Simulation summary

[DFT (LDA)] CoNi4Au3 (No. 65): density of states within about 0.2 eV of the Fermi level = 1.422 states/eV per atom, spin polarisation near the Fermi level = -75.55 %, largest spin moment on one atom = 1.805 μB
[PET-OMat-S (machine-learned potential)] ordered In0.5Ga0.5As (No. 227): formation energy = -0.01 eV per atom
[PET-OMAD-S (machine-learned potential)] Rb3K2HgSb2 (No. 166): elastic constant C44 = 4.20 GPa, Poisson's ratio (Hill average) = 0.275, longitudinal speed of sound in a polycrystal = 2.304 km/s, transverse speed of sound in a polycrystal = 1.283 km/s, elastic Debye temperature = 124.6 K
[DFT-HSE06] hexagonal SrNiO3 (P63/mmc), +1.6% biaxial strain in the (11-20) plane: strain normal to the (11-20) plane = -0.794 %
[DFT-HSE06] kyanite (Al2SiO5) (P-1): longest distance from Al to its first shell of neighbours = 1.993 Å
[HISS] MgVN2 (R-3m), spins alternating (0001) planes: largest spin moment on one atom = 0.895 μB
[PET-MAD-S 1.6 (machine-learned potential)] Mg4CdHgSn2Se8 (Pm): shear modulus (Hill average) = 12.58 GPa, Young's modulus (Hill average) = 34.26 GPa, Poisson's ratio (Hill average) = 0.362, longitudinal speed of sound in a polycrystal = 3.514 km/s, transverse speed of sound in a polycrystal = 1.634 km/s, elastic Debye temperature = 180.0 K
[DFT-PBEsol] MnFeCo3Ni3 (Amm2): density of states within about 0.2 eV of the Fermi level = 1.235 states/eV per atom, spin polarisation near the Fermi level = -6.78 %, largest spin moment on one atom = 2.635 μB